| Compound | Space group | Case | Functional | Distance from P to its nearest atom (in the bulk) [Å] | Löwdin charge of P (in the bulk) [e] |
|---|---|---|---|---|---|
| iridium (Ir) | Fm3̄m, cubic | P solute substituting for Ir at the 60° dislocation with Burgers vector 1/2⟨110⟩, Burgers vector b = 1/2⟨110⟩, ξ = ⟨110⟩, glide on (111), linear defect density of 1 per 8.1 Å | DFT (PBEsol) | 2.37 | -0.07 |